Simulation summary

GGA-PBEsol run on GaAl4AsSb4 (space group R3m, #160), +1.5% biaxial strain in the (0001) plane finished: lowest ω_opt(Γ) (< 0 if imaginary) = 36.52 1/cm
r²SCAN run on HfNbSi4C6 (space group Cm, #8) finished: lowest ω_opt(Γ) (< 0 if imaginary) = 118.6 1/cm